Compound, System, Functional, Remark, Energy of the saddle point relative to the starting site (without zero-point energy) [eV]
H diffusion into the Ir(111) surface, "weakest-bound of 6 H adatoms per supercell (10.3 atoms/nm²), from its preferred subsurface site in the top 2.15 Å to its preferred site 2.15 to 4.3 Å below the surface, others still adsorbed", rev-vdW-DF2, "not checked against measurements; metastable, as a structure with another adatom moved lies lower; not the effective barrier, as the route passes a lower minimum that would trap the atom", 0.30